{"formula": "(110) Ru₂VTa surface", "sg": "P4/mmm, tetragonal", "case": "4.1 Å thick film", "xc": "GGA-PBEsol", "mean distance to the nearest neighbour [Å]": 2.511, "distance between the film's outermost nuclei [Å]": 2.101, "shortest distance between two atoms [Å]": 2.470}
{"formula": "(112̄0) BeK₄PAs surface", "sg": "R3m, rhombohedral", "case": "5.7 Å thick film", "xc": "GGA-PBE", "mean distance to the nearest neighbour [Å]": 2.629, "distance between the film's outermost nuclei [Å]": 3.614, "shortest distance between two atoms [Å]": 1.983}